| crystal | space group | case | method | remark | result |
|---|---|---|---|---|---|
| rutile zinc(II) fluoride | P42/mnm, No. 136 | (110) face, film 13.3 angstroms in thickness | PBE | doubtful: it includes the strain energy of another functional's geometry | E_surf 0.35 J/m² |
| rhombohedral AgHg2InY4 | R-3m, No. 166 | - | PBEsol | - | DOS within ~0.2 eV of E_F 1.042 states/eV per atom |